Computed values

Compound & Space group & Case & experimental value & Theory & Result \\
\hline
BiZnI & Cmcm, #63 & - & - & MN15 & theoretical smallest direct gap 1.368 eV \\
La2SeF2Cl2 & R-3m & -2.4% uniaxial strain along [1-100] & - & DFT-LDA & theoretical smallest direct gap 2.388 eV \\
In4AlGaN6 & Pm & +1% uniaxial strain along [100] & - & DFT-LDA & theoretical smallest direct gap 0.208 eV \\
Na$_{3}$Cs$_{2}$H$_{5}$ & C2/m, #12 & - & - & optB88-vdW & theoretical smallest direct gap 3.042 eV \\
orthorhombic tungsten(VI) oxide & Pbcn, #60 & - & WO3 (P21/c): smallest direct gap = 3.5 eV (direct optical gap, photoelectrochemical) & r2SCAN meta-GGA & theoretical smallest direct gap 1.906 eV \\
Li2TaNbO6 & Imm2 & - & - & HISS & theoretical smallest direct gap 4.856 eV \\
Ag$_{2}$LiSbS$_{4}$ & I$\bar{4}$, #82 & under uniaxial strain of -0.5% in the [110] direction & - & DFT (PBEsol) & theoretical smallest direct gap 0.615 eV \\
Cd2SeTe & P-4m2 & -0.75% uniaxial strain along [001] & - & DFT (PBEsol) & theoretical smallest direct gap 0.385 eV \\
K3Ta2BiO9 & P-3m1 & +0.75% biaxial strain in the (0001) plane & - & HSE06 hybrid DFT & theoretical smallest direct gap 3.344 eV; energy relative to the unstrained cell 1.550 meV/atom; mean in-plane stress, positive in tension 2.508 GPa \\
PdKCsH$_{2}$ & R3m, #160 & constrained to the CsRbPdH$_{2}$ lattice & - & HSEsol & theoretical smallest direct gap 2.661 eV \\
magnesium oxide & P3m1, #156 & - & MgO (Fm-3m): band gap = 7.7 eV (direct, optical) & DFT (PBEsol) & theoretical smallest direct gap 3.433 eV \\
Rb2K2Sr3CaBi4 & Fmm2 & - & - & HSE06 hybrid DFT & theoretical smallest direct gap 1.301 eV \\
Pb$_{5}$Mg$_{2}$S$_{4}$Se$_{3}$ & R3m, #160 & - & - & DFT-LDA & theoretical smallest direct gap 0.416 eV \\
MgCa$_{3}$PAsI$_{2}$ & Pm, #6 & - & - & HSE06 hybrid DFT & theoretical smallest direct gap 2.239 eV \\
GeSb$_{2}$Se$_{4}$ & R$\bar{3}$m, #166 & - & - & r2SCAN meta-GGA & theoretical smallest direct gap 0.306 eV \\
Cu2HgIn2Se3S2 & Cm & - & - & HISS & theoretical smallest direct gap 1.195 eV \\